Computed values

Ca2RhSi2 (C2/m) by r2SCAN meta-GGA -> magnetic moment per atom 0.00 μB per atom
(1 1 6)-oriented Ca2Pt7AlAs3 surface (I-4m2) by r2SCAN meta-GGA -> surface energy γ 1.04 J m-2